Sc2SiO5 (I41/amd)
functional: DFT-r2SCAN
hole mass (harmonic mean over directions): 1.737 m_e

Al6 Cu2 Pt3 Rh1 (I4mm), under biaxial strain of -2% in the (001) plane
functional: DFT-r2SCAN
lowest optical phonon at the zone centre (negative if imaginary): 59.88 cm⁻¹